DFT results

| Compound | Symmetry | System | measured | Method | Remark | Surface energy per unit area [J/m2] |
|---|---|---|---|---|---|---|
| orthorhombic TaSi2 | Fddd | (001) surface plane, film thickness 10.8 Å | - | DFT-PBE | - | 2.22 |
| rhombohedral Zn2AsBr | R3m | (11-20) surface plane, film thickness 8.1 Å | - | PBE+D3 | doubtful: it includes the strain energy of another functional's geometry | 0.35 |
| monoclinic RuCoNi | P21/m | (100) surface plane, film thickness 8.7 Å | - | r2SCAN+rVV10 | doubtful: it includes the strain energy of another functional's geometry | 2.98 |
| trigonal Ta2TiC3 | P-3m1 | (10-10) surface plane, film thickness 10.8 Å | - | DFT-PBE | doubtful: it includes the strain energy of another functional's geometry | 3.74 |
| PdNi | C2/m | (001) surface, 13.0 Å film | - | MACE-MPA-0 (machine-learned potential) | - | 1.73 |
| orthorhombic ZnGeN2 | - | (100) surface plane, film thickness 5.4 Å | - | DFT (LDA) | doubtful: it includes the strain energy of another functional's geometry | 1.93 |
| rhombohedral In2O3 | - | (0001) surface plane, film thickness 4.8 Å | - | DFT (LDA) | - | 1.50 |
| orthorhombic Al2SiO5 | Cmcm | (001) surface plane, film thickness 9.1 Å | - | DFT-PBE | doubtful: it includes the strain energy of another functional's geometry | 1.22 |
| B2 NiAl | - | (110) surface plane, film thickness 8.1 Å | - | DFT-PBE | - | 1.71 |
| cubic Pd3Li | Pm-3m | (111) surface plane, film thickness 6.7 Å | - | DFT-r2SCAN | doubtful: it includes the strain energy of another functional's geometry | 1.32 |
| ScInN2 | P4/mmm | (110) surface, 9.1 Å film | - | DFT-PBE | doubtful: it includes the strain energy of another functional's geometry | 0.82 |
| tetragonal TiSb2 | I4/mcm | (101) surface plane, film thickness 6.5 Å | - | MACE-MPA-0 (machine-learned potential) | - | 0.77 |
| trigonal ordered Cd0.5Hg0.5S0.5Te0.5 | P3m1 | (11-20) surface plane, film thickness 6.6 Å | - | DFT-PBEsol | - | 0.18 |
| zinc-blende ZnSe | F-43m | (110) surface, 8.0 Å film | surface energy 0.6 J/m² ((110) face, fracture energy, fracture experiments) | BLYP+D3(BJ) | - | 0.74 |
| wurtzite ZnS | P63mc | (10-10) surface, 9.8 Å film | - | DFT-PBE | doubtful: it includes the strain energy of another functional's geometry | 0.38 |
| hexagonal ordered Hf0.5Ti0.5N | P-6m2 | (11-20) surface plane, film thickness 9.1 Å | - | MACE-MPA-0 (machine-learned potential) | - | 2.32 |
| tetragonal YTiSi | P4/nmm | (100) surface plane, film thickness 6.1 Å | - | BLYP | doubtful: it includes the strain energy of another functional's geometry | 1.38 |
| Li4PH | I41/a | (001) surface, 12.1 Å film | - | WC | doubtful: it includes the strain energy of another functional's geometry | 0.73 |
| chalcopyrite LiInTe2 | - | (110) surface plane, film thickness 6.9 Å | - | PET-OMAD-S (machine-learned potential) | - | 0.33 |
| zinc-blende NbN | F-43m | (110) surface, 11.8 Å film | - | MACE-MPA-0 (machine-learned potential) | - | 0.80 |
| rutile GeO2 | P42/mnm | (001) surface, 4.4 Å film | - | DFT-PBE | - | 2.09 |
| baddeleyite (ZrO2) | - | (001) surface plane, film thickness 10.4 Å | ZrO2 (monoclinic, P21/c): mean surface energy 3.4 J/m² (surface enthalpy, anhydrous surface, averaged over facets, calorimetry on nanoparticles) | DFT-PBE | doubtful: it includes the strain energy of another functional's geometry | 1.20 |
| rhombohedral ordered In0.6Al0.4As0.8Sb0.2 | R3m | (11-20) surface plane, film thickness 6.5 Å | - | PBE+D3 | doubtful: it includes the strain energy of another functional's geometry | 0.66 |
| hexagonal InSn | P63/mmc | (10-10) surface plane, film thickness 15.9 Å | - | revPBE | doubtful: it includes the strain energy of another functional's geometry | 0.33 |